DFT results

amorphous Ga-Zn-O with Ga:Zn = 5:1, Zn atom (with a share of the trapped electrons; neighbours O at 2.00, 2.04 and 2.13 Å; nearest metal Ga at 2.60 Å; 1.6 Å from the defect) at an O vacancy (charge 0; the missing O was bonded to 1 Ga and 2 Zn; nearest metals Ga at 1.5 Å, Zn at 1.6 Å, Zn at 2.5 Å, Ga at 3.2 Å and Ga at 3.5 Å) | r2SCAN ΔSCF (remark: not checked against measurements; a learned potential made the glass) | core-level Zn 2p binding-energy shift (relative to its element's mean in the defect-free film) 0.08 eV